Task: estimate the r²SCAN+rVV10 result for the etch step (*Si)2(*SiF)Si• + F2(g) → (*Si)2(*SiF)SiF + F(g) (the dangling bond taking F from F2) on mono-F-terminated Si(100)-(2×1) (one F bonded to each dimer atom) (surface unit cell of 1.18 nm²) (remark: other bonds change too).
Answer: zero-point correction to the reaction energy (from the separated reactants to the separated products) 0.01 eV